Computed values

With HSE06 + one-dimensional multiphonon theory, we obtain for the Sn$_{\mathrm{Hf}}$-C$_{\mathrm{O}}$ complex in monoclinic hafnium(IV) oxide (space group No. 14) (on the O site with 3 Hf neighbours at a mean 2.08 Å, net spin 1 μB at charge +1 and 2 μB at charge 0) (remark: one charge is never the lowest (negative U); the spin is unsure; one vibration describes it poorly; from an extrapolated curve; other routes probably dominate; such values missed their lab check badly, and real capture can be far faster) a direct nonradiative multiphonon electron capture cross section at T = 300 K, initial charge state +1 of 2.2e-20 cm², a direct nonradiative multiphonon electron capture cross section at T = 150 K, initial charge state +1 of 1.7e-23 cm², a direct nonradiative multiphonon electron capture cross section at T = 450 K, initial charge state +1 of 1.1e-18 cm², an electron trapping coefficient at 300 K via direct multiphonon emission, trap charge state +1 prior to capture of 2.1e-13 cm³/s and a thermal activation energy of σ$_n$ near 300 K, electron capture at q = +1 of 0.28 eV.
With DD-PBE0 on HSE06 geometries, we obtain for Co$_{\mathrm{Si}}$ in sinoite (disilicon dinitride oxide) (charge 0, spin 5/2, about C1 symmetry, nucleus: Si with 1 O at 1.62 Å and 3 N at 1.71 to 1.73 Å, 2.98 Å from the atom with the most spin) a net spin within the atom's Voronoi cell of 0.016 electrons.
With r2SCAN+rVV10//rev-vdW-DF2, we obtain for the reaction Rh(C2H4)2(acac)* → Rh(C2H4)2* + acac* on Rh(211) precovered with 4.5 Si per nm² (1.78 nm² cell, acac: acetylacetonate) (remark: the same calculation in rev-vdW-DF2 missed its lab check on clean surfaces' barriers; the slab's lower magnetic state isn't used) an activation energy (E$_a$) relative to the adsorbed reactant state of 0.67 eV and an apparent activation energy relative to the gas-phase reactant of -3.10 eV.
With DFT-r2SCAN, we obtain for an O atom (bonded to 2 In and 1 Ga; 2.48 Å from the defect) at an O vacancy holding two H (charge 0; as two H on metals; the missing O was bonded to 3 In and 1 Ga; nearest metals In at 2.1 Å, Ga at 2.2 Å, In at 2.4 Å, In at 2.4 Å and Ga at 3.7 Å) in amorphous mixed oxide of indium, gallium and zinc in the atomic proportions 3:2:1 (remark: not checked against measurements; a learned potential made the glass; with the core hole its sign may differ) an initial-state O 1s core-level binding energy shift relative to the O average in the defect-free film of -0.62 eV and a change in the atom's initial-state O 1s binding energy on introducing the defect of 0.01 eV.
Calculations on a free-standing 0.59 nm diameter [0001] nanowire of Ni2Al3 (space group P-3m1) (10 atoms per repeat, as Al6Ni4) with DFT-r2SCAN yield a broken-bond fraction of the ideal bulk-truncated structure (bulk bonds ≤ 2.91 Å) of 43 % and a share of atoms with fewer nearest neighbours than in the bulk (ideal cut) of 100 %.
With rev-vdW-DF2, we obtain for the elementary step SiH$_2$I$_2$* → SiHI$_2$* + H* on CoSi(100) (Co/Si termination, Cl precoverage 8.5 nm⁻²) (1.17 nm² cell) (remark: this method missed its lab check on clean surfaces' barriers; the layer rearranges into a higher form than its reference, and a lower one may exist) an apparent activation energy relative to the gas-phase reactant of 1.29 eV.
With r2SCAN+rVV10 on rev-vdW-DF2 geometries, we obtain for an ordered monolayer of the phosphonic acid C6H6F9O3P (R-PO(OH)2 → RPO3H* + ½ H2, R = 1H,1H,2H,2H-perfluorohexyl) on bare Ru(0001) surface (remark: this kind of calculation missed its lab check) a grafting density σ with minimum energy per molecule (σ = 2.27, 2.65 or 3.17) of 3.17 molecules/nm².
With LAK on r2SCAN geometries, we obtain for an O atom (bonded to 1 In and 2 Ga; 2.73 Å from the defect) at interstitial H (charge -1; as H on metal; nearest metals Ga at 1.6 Å, In at 2.1 Å, Ga at 2.8 Å, Ga at 2.8 Å and Ga at 2.8 Å) in amorphous InGaO_x (In/Ga = 1/2) (remark: such values missed their lab check; a learned potential made the glass; usually not the lowest form at this charge) a ¹⁷O quadrupole coupling C_Q (eQV_zz/h) of 2.87 MHz.
Calculations on Mg$_{\mathrm{Al}}$ in theta-aluminum(III) oxide (charge +1, spin 1, on the Al site with 6 O at a mean 1.93 Å, about Cs symmetry, nucleus: O with 2 Al at 1.83 to 1.97 Å and 1 Mg at 2.11 Å, with the most spin, mean of 2 alike) with DFT-HSE06 yield a ¹⁷O A$_{iso}$ of -25.2 MHz, an anisotropic part b of the ¹⁷O hyperfine interaction (A∥ = a$_{iso}$ + 2b) of -61.0 MHz, a ¹⁷O C$_Q$ of -13.8 MHz, a quadrupole asymmetry parameter of 0.31, a net spin within the atom's Voronoi cell of 0.807 electrons and a s-orbital spin population in the atom's PAW sphere of 0.012 electrons.
With DD-PBE0 on HSE06 geometries, we obtain for the W$_{\mathrm{Hf}}$-Sr$_{\mathrm{Hf}}$ complex in HfZrO$_4$ (hafnium zirconate) (space group No. 7) (polar orthorhombic phase, Hf and Zr in alternate (001) planes, charge -2, spin 1, about C1 symmetry, nucleus: Hf with 7 O at 2.04 to 2.25 Å, 3.49 Å from the atom with the most spin) (remark: hardly checked against measurements for such a metal; the isotropic part lacks core polarization) an A$_{iso}$(¹⁷⁷Hf) of 6.93 MHz and a dipolar ¹⁷⁷Hf hyperfine coupling constant T (A∥ = a$_{iso}$ + 2T) of 0.36 MHz.
Calculations on a Ga atom (bonded to 5 O; 3.37 Å from the defect) at interstitial H (charge -1; as H on metal; nearest metals Zn at 1.6 Å, Ga at 1.7 Å, Ga at 3.1 Å, Zn at 3.2 Å and Zn at 3.4 Å) in amorphous GaZnO_x (Ga/Zn = 1/5) with DFT-r2SCAN (remark: not checked against measurements; a learned potential made the glass; usually not the lowest form at this charge; without the cell's charged background, about 0.2 eV higher per unit of positive charge; with the core hole its sign may differ) yield an initial-state Ga 1s core-level binding energy shift relative to the Ga average in the defect-free film of 0.22 eV and a change in the atom's initial-state Ga 1s binding energy on introducing the defect of 0.00 eV.
Calculations on Os diffusion by exchange with a vacancy in RuSi (ruthenium monosilicide) (space group No. 221) (on Ru's site, paired with a vacancy of Ru) with PBEsol on r2SCAN geometries (remark: the same calculation in r2SCAN missed its lab check; sensitive to the numerical settings) yield an activation energy of diffusion at a fixed vacancy concentration of 4.54 eV.
With r2SCAN+rVV10 with HSE06 band edges, we obtain for Ag$_{\mathrm{Al}}$ in Al$_2$SbAs (space group No. 115) (an ordered alloy) (remark: a charge may not be stable; a further charge may be stable) a lowest stable charge state of -2 e.
Calculations on an extra Mg atom in amorphous W36Si14N50 (relaxed from the largest voids, mean over sites) with PBEsol on r2SCAN geometries (remark: not checked against measurements; a learned potential made the glass) yield an E$_{sol}$ (ref. bulk Mg) of -1.64 eV.
With r2SCAN+rVV10//rev-vdW-DF2, we obtain for Si$_3$H$_8$ on IrSi(011) (axes b < a < c), Si termination, precovered with 7.6 Si per nm² (1.57 nm² cell) (remark: the same calculation in rev-vdW-DF2 missed its lab check on clean surfaces; an adsorbed state may be short-lived; it may split as it lands; it binds differently on the clean surface) an adsorption energy relative to that on the clean surface (positive = destabilized) of 0.10 eV.
With r2SCAN+rVV10, we obtain for the reaction SiH3(NiPr2) → SiH3* + NiPr2* (dissociative adsorption) on clean W(110) (1.13 nm² cell) (remark: not checked against measurements) a reactant adsorption energy (negative if bound) of -3.67 eV, an E$_{rxn}$ (product vs. separated reactants) of -3.36 eV and an energy of the product at the best site found, relative to the separated reactants of -4.12 eV.
With r2SCAN+rVV10, we obtain for polar orthorhombic (Pca21) Hf$_{0.5}$Zr$_{0.5}$O$_2$ with Ca on 6.25% of the cation sites and compensating vacancies on 3.12% of the O sites (clamped to the polar phase's (111) plane at -2% biaxial strain, in its own lowest orientation, one quasi-random Hf15Zr15Ca2O62 cell) a cell volume normalised by the number of cation sites of 33.12 Å^3 and an in-plane film stress, averaged over the two in-plane directions (tensile > 0) of -7.6 GPa.
With DFT-HSE06, we obtain for a Ga vacancy near the SiO$_2$/Al$_{0.25}$Ga$_{0.75}$N interface, polar faces (5.8 Å into the Al0.25Ga0.75N from interface 1, the metal face, (0001), of Al0.25Ga0.75N against SiO2, at a site bonded to 4 N) (remark: one site in one model; this method missed its lab check) an E$_t$ − E$_v$ (0/-1), Al$_{0.25}$Ga$_{0.75}$N of 1.51 eV, a trap level (0/-1) below E$_C$ of Al$_{0.25}$Ga$_{0.75}$N of 2.21 eV, an E(0/-1) − E$_V$, with E$_V$ of amorphous SiO$_2$ of 2.40 eV and a trap depth below the conduction band of amorphous SiO$_2$, 0/-1 transition of 5.07 eV.
Calculations on N migration along the Σ5 (210)[001] symmetric tilt grain boundary in fcc Cu with DFT-PBEsol (remark: the same calculation in r2SCAN missed its lab check) yield an activation energy for migration of interstitial N along [001] of 0.44 eV and an activation energy for migration of interstitial N along [1$\bar{2}$0] of 0.67 eV.
Calculations on Ag (metallic silver) (space group No. 225) (in tension along [111], other stresses relaxed) with DFT-r2SCAN yield a frequency of the softest non-translational phonon mode in a small supercell under 5% tensile strain (negative values denote imaginary modes) of 1.68 THz and a frequency of the softest non-translational phonon mode in a small supercell under 7.5% tensile strain (negative values denote imaginary modes) of 1.45 THz.
With LC-ωPBE-D3(BJ)/SMD//B3LYP-D4, we obtain for Si-C bond rupture in the SiF$_3$-CH$_2$Cl model cluster by F⁻(aq), representing a pristine or plasma-processed low-k film (3 further explicit waters, etchant at 1 mol/L, associative path) (remark: this method missed its lab check) a free energy of intermediate 1 (adduct) at 25 °C with respect to the separated reactants of -20.6 kJ/mol, a ΔG$_{TS2}$ relative to the free reactants (Si-O bond forming, T = 25 °C) of -1.2 kJ/mol, a free energy of intermediate 2 (an adduct) with respect to the isolated reactants at 25 °C of -5.6 kJ/mol, a ΔG of TS3 relative to separated reactants (Si–C bond breaking, H transfer, 25 °C) of 96.5 kJ/mol and a ΔG of the product complex vs. separated reactants (25 °C) of -120.9 kJ/mol.
Calculations on adsorbed MoCl$_5$ on tetragonal MoSi$_2$(112) (Si termination, 4.8 Cl/nm² preadsorbed) (1.24 nm² cell) with rev-vdW-DF2 (remark: the surface itself rearranges; the layer rearranges into a higher form than its reference, and a lower one may exist; it may split as it lands) yield a net adsorbate charge (Bader partitioning of the electron density) of -1.31 e, a work function change upon adsorption, ΔΦ of 0.20 eV and a harmonic ν$_{max}$ of the adsorbate of 352 cm⁻¹.
Calculations on an O atom (bonded to 3 In; to 4 In without the defect; 3.34 Å from the defect) at an O vacancy (charge 0; the missing O was bonded to 3 In; nearest metals In at 1.8 Å, In at 1.9 Å, In at 2.4 Å, Zn at 3.0 Å and In at 3.8 Å) in amorphous InZnO_x (In/Zn = 5/1) with DFT-r2SCAN (remark: such values missed their lab check; a learned potential made the glass) yield a ¹⁷O quadrupole coupling C_Q (eQV_zz/h) of 3.55 MHz and a η (EFG) of 0.37.
Calculations on aq. H$_2$O$_2$ oxidation of Ga(OH)$_2$(H$_2$O)-NH$_2$ (Ga-N bond, GaN cluster model) (3 further explicit waters, etchant at 1 mol/L, multistep oxidation) with PBE0-D3(BJ)/SMD//B3LYP-D4 (remark: this method missed its lab check; includes the metal's uptake of water; the metal may hold too few waters) yield a relative Gibbs free energy of TS1 (Ga-O bond forming and 2 H transfers, 25 °C, separated reactants set to zero) of 47.3 kJ/mol.